First-principles data

When O on N's site in wurtzite AlN in P63mc (charge 0, spin 1/2, about Cs symmetry, nucleus: Al with 1 O at 1.85 Å and 3 N at 1.86 to 1.89 Å, 3.21 Å from the atom with the most spin) is calculated with hybrid DFT (HSE06) (remark: this charge is never the stable one; the isotropic part lacks core polarization), the a_iso(²⁷Al) is 24.3 MHz and the axial part b of the aluminum-27 hyperfine interaction (A∥ = A_iso + 2b) is 1.68 MHz.
We ran r2SCAN on HSE06 geometries on C on Al's site next to N on O's site in alpha-Al2O3 in R-3c (charge -1, spin 1/2, about C1 symmetry, nucleus: Al with 5 O at 1.76 to 2.08 Å and 1 N at 1.99 Å, 2.96 Å from the atom with the most spin) (remark: this charge is never the stable one; the isotropic part lacks core polarization) and found that its a_iso(²⁷Al) is 68.7 MHz and its axial part b of the aluminum-27 hyperfine interaction (A∥ = A_iso + 2b) is 3.79 MHz.
When the Al–vacancy complex (Al_{Ti}–Va_{O}) in rutile TiO2 (charge +2, spin 1/2, about C1 symmetry, nucleus: Al with 5 O at 1.77 to 1.92 Å, part of the defect, 1.92 Å from the atom with the most spin) is calculated with PBEsol on HSE06 geometries (remark: the isotropic part lacks core polarization), the a_iso(²⁷Al) is -18.6 MHz and the axial part b of the aluminum-27 hyperfine interaction (A∥ = A_iso + 2b) is 0.82 MHz.